Simulation summary

| Formula | Space group | Case | Theory | Cell volume per atom [Å^3/atom] |
|---|---|---|---|---|
| Mg2Zn2CdO5 | No. 8 | - | r2SCAN | 13 |
| AlPSiS | No. 156 | - | PET-MAD-S 1.6+D3(BJ) (machine-learned potential) | 21 |
| Sc3GaN4 | No. 139 | at 5 gigapascals | PBEsol | 11 |
| SrCaZn2Cl8 | No. 82 | - | MACE-MPA-0+D3(BJ) (machine-learned potential) | 24 |